1. aluminium (Al) [Fm3̄m], constant hydrostatic P = −2 GPa, tension ∥ [100], other σij relaxed, σ and ε referenced to the state under P alone: DFT (r2SCAN) stiffness of the softest long-wavelength acoustic mode at a tensile strain of 15% 11.8 GPa, stiffness of the softest long-wavelength acoustic mode at a tensile strain of 17.5% 6.7 GPa